{"formula": "wurtzite LiBr", "sg": "P63mc", "xc": "r2SCAN+rVV10", "lowest eigenvalue of the piezoelectric strain tensor d_3jk (field along polar axis 3) [pC/N]": -9.1, "k²_max (thickness-shear mode) [%]": 11.1, "highest e31,f of a substrate-clamped film [C m⁻²]": 0.31, "(e31,f²/ε)_max [GPa]": 2.1}